DFT results

Calculations on In2GaAl3N6 in Cm, No. 8 (-1.5% biaxial strain in the (001) plane) with PET-OMat-S (machine-learned potential) yield a total energy per atom referenced to zero strain of 5.541 meV atom⁻¹ and an average in-plane normal stress (+ tensile, − compressive) of -4.788 GPa. Calculations on InAlPAs in P3m1, No. 156 (+3% uniaxial strain along [11-20]) with PBE yield a computed smallest direct gap of 0.501 eV.